{"compound": "bare AlN(101̄0) surface", "system": "surface Al atom (bonded to 3 N, and to F of the adsorbate; 0.1 Å above the adsorbate-free surface's top heavy atom; one of 2 alike) beside reacted NF3 (split into N (on N) and 3 × F (on Al)), coverage 1.08 per nm²", "method": "r²SCAN on r²SCAN+rVV10 geometries", "remark": "other products may be lower", "ground-state q_Bader(Al) [e]": 2.44, "Bader charge on core-ionised Al, counting the hole's positive charge [e]": 2.79}
{"compound": "corundum (alumina)", "system": "oxygen vacancy defect, charge -2, atom: Al with 3 O at 1.97 to 2.16 Å and 2 Al at 2.48 Å, 1.1 Å from the defect", "method": "DFT-r2SCAN", "remark": "leaves out electrons in basins with no nucleus", "Al Bader charge q (ground state) [e]": 2.06, "Δq_Bader(Al) relative to the pristine bulk [e]": -0.45}
{"compound": "bare RuAl(110) surface", "system": "surface Al atom (bonded to 6 Ru and 3 Al, and to Cl of the adsorbate; level with the adsorbate-free surface's top heavy atom) beside reacted SiMe3Cl (split into C2H6Si (on Ru), CH3 (on Ru) and Cl (on Al and Ru)), coverage 1.00 per nm²", "method": "r²SCAN on r²SCAN+rVV10 geometries", "remark": "other products may be lower", "ground-state q_Bader(Al) [e]": 1.85, "Bader charge on core-ionised Al, counting the hole's positive charge [e]": 0.52}
{"compound": "bare NiAl(110) surface", "system": "surface Al atom (bonded to 6 Ni and 2 Al, and to Cl of the adsorbate; 0.2 Å above the adsorbate-free surface's top heavy atom) beside intact adsorbed AlMe2Cl, coverage 1.08 per nm²", "method": "r²SCAN on r²SCAN+rVV10 geometries", "ground-state q_Bader(Al) [e]": 1.74, "Bader charge on core-ionised Al, counting the hole's positive charge [e]": 0.33}